## rhombohedral GeSnO3 (R-3, No. 148), at the lattice parameters of CdSnO3
r2SCAN0 results
calculated E_g (direct): 2.984 eV

## tetragonal LaSnN (P4/nmm, No. 129)
DFT (PBEsol) results
min. optical phonon freq. at Γ (imag. as negative): 25.52 cm-1
ρ_c (phonon-limited, 300 K): 654.6 uOhm cm
electron MFP at room temperature: 2.089 nm

## orthorhombic Ba2SrNa (Cmmm, No. 65), at the lattice parameters of Ba2SrCa
HSE06 hybrid DFT results
D(E) averaged from about 0.2 eV below to about 0.2 eV above E_F: 1.067 states/eV per atom

## ZrNiSb (P63mc)
r2SCAN+rVV10 results
D(E) averaged from about 0.2 eV below to about 0.2 eV above E_F: 0.435 states/eV per atom

## trigonal B3P2Sb (P3m1, No. 156), +0.5% (0001) biaxial strain
r2SCAN meta-GGA results
remark: without LO-TO splitting
maximum zone-center phonon frequency (no LO-TO splitting): 797 cm-1

## rhombohedral CsLaIn2I6 (R3, No. 146), -0.8% (0001) biaxial strain
r2SCAN meta-GGA results
min. optical phonon freq. at Γ (imag. as negative): 18.88 cm-1
ε_∞ (isotropic average): 4.072
n_avg (long-wavelength limit, mean over directions): 2.018

## cubic CaMgAgGa (F-43m, No. 216)
HSE06 hybrid DFT results
calculated bandgap energy: 0.00 eV

## orthorhombic Y2Mn2CoNiGe4 (C222, No. 21)
r2SCAN meta-GGA results
mean atomic volume: 16.8 Å^3/atom